Simulation summary

aluminum nitride, Pt atom occupying an Al lattice site (Pt<sub>Al</sub>), charge 0, spin 3/2, about C3v symmetry, nucleus: Al with 4 N at 1.89 to 1.91 Å, 5.02 Å from the atom with the most spin; DD-PBE0 on HSE06 geometries (remark: the isotropic part lacks core polarization); isotropic hyperfine parameter a for ²⁷Al 2.61 MHz; b(²⁷Al) = (A<sub>∥</sub> − A<sub>iso</sub>)/2 0.43 MHz